DFT results

compound	symmetry	case	functional	remark	mean bond length between the As site and its 4 nearest neighbours [Å]
SbAsV2O8	P2	-	HSE06	-	1.942
monoclinic AsNO	No. 9	-	HSE06	-	1.735
monoclinic BaHfAs$_{2}$O$_{8}$	No. 12	-	r²SCAN	-	1.684
monoclinic gallium aluminum arsenide GaAlAs$_{2}$	No. 10	-	r²SCAN	-	2.470
monoclinic gallium aluminum arsenide Ga$_{3}$AlAs$_{4}$	No. 8	-	r²SCAN	-	2.467
monoclinic indium gallium aluminum arsenide InGaAlAs$_{3}$	No. 9	-	r²SCAN	-	2.519
monoclinic indium gallium aluminum arsenide InGa$_{3}$Al$_{2}$As$_{6}$	No. 8	-	HSE06	-	2.493
monoclinic TaAsO	No. 14	-	r²SCAN	-	2.691
tetragonal GaAsO$_{4}$	No. 82	lattice parameters set to GaVO$_{4}$ values	PBEsol	doubtful	1.712
In3GaP3As	Cm	-	r²SCAN	-	2.596